DFT results

## indium gallium zinc oxide (ZnInGaO4) (R3m), vanadium on the indium site, ordered model, q = +1, S = 1/2, without phonon-carrier scattering, n_def = 1×10²⁰ cm⁻³
PBEsol (partly with r2SCAN force constants) + T-matrix and Boltzmann transport results
remark: the same calculation in r2SCAN missed its lab check on dopants that give free carriers; the defect's scattering is probably a little low; leaves out scattering by the defect's spin or reorientation; the change in the bonds probably reaches beyond the atoms calculated; the real, disordered material conducts heat much less well; sensitive to a small gap between the defect's levels
average inverse relaxation time for phonon-defect scattering at 0.5 THz (force-constant change ΔK only): 0.021 ns⁻¹
average inverse relaxation time for phonon-defect scattering at 1 THz (force-constant change ΔK only): 0.35 ns⁻¹
average inverse relaxation time for phonon-defect scattering at 1.5 THz (force-constant change ΔK only): 2.3 ns⁻¹
average inverse relaxation time for phonon-defect scattering at 2 THz (force-constant change ΔK only): 39 ns⁻¹
average inverse relaxation time for phonon-defect scattering at 3 THz (force-constant change ΔK only): 34 ns⁻¹
average inverse relaxation time for phonon-defect scattering at 4 THz (force-constant change ΔK only): 57 ns⁻¹